Calculations on the reaction Nb-O + HBr → Nb-Br + H-O of one molecule with one Nb-O bond in Nb2O5 in non-crystalline form (at one 1.94 Å bond picked as typical, with the attacked Nb bonded to 7 O, and the leaving O to 2 Nb at an angle of 166° to the bond) with transition-state theory on r2SCAN+rVV10 (remark: not checked against measurements; a learned potential made the glass; the search is unsure in glasses with a metal; the attacked bond doesn't fully break; no tunnelling or back reaction) yield a log₁₀ of the elementary-step rate constant in s⁻¹ once the molecule has reached the bond, at 400 °C of 11.8, a log10 of the reaction rate per bond in s⁻¹ at 400 °C, in equilibrium with the gas at 1 bar of -3.2, a log₁₀ of the elementary-step rate constant in s⁻¹ once the molecule has reached the bond, at 900 °C of 12.4 and a log10 of the reaction rate per bond in s⁻¹ at 900 °C, in equilibrium with the gas at 1 bar of 0.5.

With r2SCAN on r2SCAN+rVV10 geometries, we obtain for one Kr atom in GeSe2 in non-crystalline form (remark: not checked against measurements; a learned potential made the glass; in some cells counted from a lower form of the glass, or one of the path's saddles is unconfirmed, so the barrier may be too low) an activation energy for diffusion, from the most stable site to the top of the easiest path through the glass (median of 5 cells) of 1.09 eV.

Calculations on substitutional Pb on the Si site in beta-Si3N4 in P63/m, hexagonal (charge -1, spin 1/2, about Cs symmetry, nucleus: Si with 4 N at 1.66 to 1.77 Å, 3.08 Å from the atom with the most spin, mean of 2 alike) with DD-PBE0 on HSE06 geometries (remark: this charge is never the stable one; the isotropic part lacks core polarization) yield a ²⁹Si isotropic hyperfine coupling constant of 5.38 MHz and an axial spin-dipolar term b of the ²⁹Si A-tensor (A∥ = a_iso + 2b) of -1.22 MHz.

With r2SCAN+rVV10//rev-vdW-DF2, we obtain for the reaction Rh(MeCp)(chd)* + H* → Rh(chd)* + MeCpH* on Rh(211) precovered with 11.2 H per nm² (1.78 nm² cell, MeCpH: 1-methylcyclopentadiene, chd: 1,3-cyclohexadiene) (remark: the same calculation in rev-vdW-DF2 missed its lab check on clean surfaces' barriers; an adsorbate's ring lies on the surface, and has nearly left its metal; the barrier may be too low, as DFT didn't follow the whole path; only an estimate, as no saddle converged; the slab's lower magnetic state isn't used) a transition-state energy relative to the separately adsorbed reactants of 1.21 eV.

With RPBE on r2SCAN geometries, we obtain for germanium interstitial in amorphous W4N (relaxed from the largest voids, mean over sites) (remark: not checked against measurements; a learned potential made the glass) a heat of solution relative to bulk Ge of 0.67 eV.

Calculations on an O atom (neighbours Ga at 1.86 Å (which has 6 O), Ga at 1.96 Å (6 O), In at 2.10 Å (6 O), Ga at 2.16 Å (5 O)) in a-InGaO (In:Ga = 1:2) (defect-free, quenched sample 1, 1 eV broadening, energy scale calibrated to ZnO's measured peak) with r2SCAN with half a core hole (remark: such values missed their lab check; a learned potential made the glass) yield an O K-edge absorption onset at a cross section of 0.25 Mb of 532.36 eV, a spectral centroid Ec of the oxygen K-edge absorption in the range 528 to 548 eV of 539.91 eV, an O K-edge XANES peak energy (peak 1 of 3) of 535.8 eV, an energy of the 2nd of 3 maxima in the oxygen K-edge X-ray absorption spectrum of 541.1 eV and an E_peak (O K-edge absorption, peak 3 of 3) of 543.7 eV.

Calculations on the reaction Si-O + H2 → Si-H + H-O of one molecule with one Si-O bond in SiOₓ glass (x = 1.5, simulated as Si44O66) (at one 1.63 Å bond picked as typical, with the attacked Si bonded to 3 O and 1 Si, and the leaving O to 2 Si at an angle of 146° to the bond) with PBE0-D3(BJ) on r2SCAN+rVV10 geometries (remark: the same calculation in r2SCAN+rVV10 missed its lab check on reaction energies; the glass is a bond-switching model) yield a reaction energy ΔE referenced to the isolated molecule and the bare glass, negative if favorable of 1.58 eV.

With PBEsol, we obtain for the band of the Hf-O stretch of OH bonded to Hf (mixed with the bend of OH bonded to Hf; one mode per cell) at the reacting site before the step O-HfCl(OH)2* + H2O → O-Hf(OH)3* + HCl (earlier: HfCl4 binds at O-H and loses Cl as HCl, then H2O replaces the grafted group's Cl with OH, releasing HCl (twice)) on α-cristobalite SiO2(101) surface with 4.9 single silanol groups per nm² (1.6 nm² cell) (remark: not checked against measurements) an IR intensity per cell with the field normal to the surface of 3.9 km/mol.

With r²SCAN, we obtain for an O atom (bonded to 1 In, 1 Ga and 1 Zn; 3.01 Å from the defect) at an O vacancy with one H 3.1 Å away (charge -1; as H on metal; the missing O was bonded to 1 Ga and 2 Zn; the metals nearest to the vacant site are Zn at 1.6 Å, Ga at 1.6 Å, Zn at 2.2 Å, Zn at 2.6 Å and In at 3.3 Å) in a-In–Ga–Zn–O with cation ratio In:Ga:Zn = 2:1:1 (remark: not checked against measurements; a learned potential made the glass; the structure isn't a minimum in HSE06; it may ionize in a larger cell; metals trap two of the electrons, and in HSE06 such forms are almost never as stable as charge +1; without the cell's charged background, about 0.2 eV higher per unit of positive charge; with the core hole its sign may differ) an O 1s BE shift (initial state only) vs. mean O BE of the defect-free film of -0.32 eV and a defect-induced initial-state shift in the O 1s binding energy of the same atom of -0.05 eV.

Calculations on an O atom (bonded to 1 In and 2 Ga; to 2 In and 2 Ga without the defect; 2.97 Å from the defect) at an O vacancy holding one H (charge -1; as H on metal; the missing O was bonded to 1 In, 1 Ga and 1 Zn; nearest metals In at 1.9 Å, Ga at 2.0 Å, Zn at 2.4 Å, In at 2.5 Å and Ga at 3.0 Å) in a-In–Ga–Zn–O with cation ratio In:Ga:Zn = 3:2:1 with LAK on r2SCAN geometries (remark: such values missed their lab check; a learned potential made the glass; it may ionize in a larger cell; metals trap two of the electrons, and in HSE06 such forms are almost never as stable as charge +1; includes a lasting rearrangement of the glass) yield a ¹⁷O quadrupolar coupling constant C_Q of 3.99 MHz.

Calculations on the aqueous cleavage of the Si-O bond of Si-OH at a bridgehead of the cage Si(OSiH2O)3SiH (a cluster model of SiO2) by water (3 further explicit waters, in pure water, associative path) with ωB97M-V/C-PCM//B3LYP-D4 (remark: this method missed its lab check) yield a Gibbs free energy of association of the separated reactants into the reactant complex at 25 °C of 19.4 kJ mol⁻¹, a G_rel of the 1st intermediate (adduct, T = 25 °C, referenced to separated reactants) of 55.7 kJ mol⁻¹, a free energy of intermediate 2 (an adduct) with respect to the isolated reactants at 25 °C of 97.0 kJ mol⁻¹, a Gibbs free energy change for forming the third intermediate (adduct) from the isolated reactants at 25 °C of 53.1 kJ mol⁻¹, a Gibbs free energy of the fourth transition state (Si-O bond cleavage) relative to the separated reactants at 25 °C of 54.6 kJ mol⁻¹ and a free energy of the product complex with respect to the isolated reactants at 25 °C of 19.6 kJ mol⁻¹.

Calculations on the reaction Si-O + HF → Si-F + H-O of one molecule with one Si-O bond in amorphous Y2Si2O7 (at one 1.64 Å bond picked for a low transition state, with the attacked Si bonded to 4 O, and the leaving O to 1 Si and 2 Y at angles of 106° and 147° to the bond) with PBE0-D3(BJ) on r2SCAN+rVV10 geometries (remark: the same calculation in r2SCAN+rVV10 missed its lab check on reaction energies; a learned potential made the glass; other bonds change too; the search is unsure in glasses with a metal; the molecule splits at another bond first) yield a reaction energy ΔE referenced to the isolated molecule and the bare glass, negative if favorable of -0.36 eV.

With r2SCAN-D4/SMD//B3LYP-D4 with no outer waters, we obtain for the aqueous conversion of [Ce(C6H4O2)2(H2O)4]⁻ (distorted dodecahedral, doublet, ligand bound by 4 phenolic O) to [Ce(C6H4O2)2(H2O)3]⁻ (capped trigonal prismatic, doublet, ligand bound by 4 phenolic O) (balanced by liquid water; ligand, in any protonation state: catecholate) (remark: not checked against measurements; Ce's f orbital was held fixed, which can move it by several kJ/mol) a Gibbs energy change under standard-state conditions at 25 °C of -5.2 kJ mol⁻¹.

With r²SCAN, we obtain for MgZnO2 in space group Pmc2₁ with 1.56% H substitution on the O sublattice, 6.6×10²⁰ cm⁻³ (ordered alloy, periodic array of neutral dopants, site beside 2 Mg and 2 Zn, at the undoped r2SCAN lattice, site symmetry m, no spin-orbit coupling) (remark: not checked against measurements; another form is close in energy, and other methods may prefer it) a dopant-induced energy shift of the lowest-lying state split from the valence-band edge of -0.060 eV, a share of the valence-band-edge spectral weight in the lowest split level of 27 %, a doping-induced shift of the second-lowest sublevel of the split valence band edge of 0.011 eV and a second-lowest-sublevel spectral weight of the split valence band edge Ev of 63 %.

With r2SCAN+rVV10, we obtain for a gain peak (mostly the antisymmetric deformation of CH3 bonded to Si) in the infrared difference spectrum (after less before, reacting groups only, field normal to the surface, 20 cm-1 line width) of the step Si-H* + SiMe3(NMe2) → Si-SiMe3* + HNMe2 on Si(111), with one H on each top Si atom (1.2 nm² cell) (remark: not checked against measurements; the product may have lower forms) an infrared intensity per cell of a single line as high as the gain peak of 3.8 km/mol.

With LC-ωPBE-D3(BJ)/SMD//B3LYP-D4, we obtain for Si–Si bond scission by HF2⁻ in water for the silicon model cluster SiF3–SiH2F (3 further explicit waters, etchant at 1 mol/L, associative path) (remark: this method missed its lab check; the change with temperature is unreliable) a log10 of the pseudo-first-order Eyring rate constant per bond in s⁻¹ at 80 °C and 1 mol/L etchant of 2.1.